First-principles data

PET-MAD-S 1.6 (machine-learned potential) run on Si2CGe (11-20) surface in R3m, 6.8 Å thick layer finished: E_surf = 0.71 J/m^2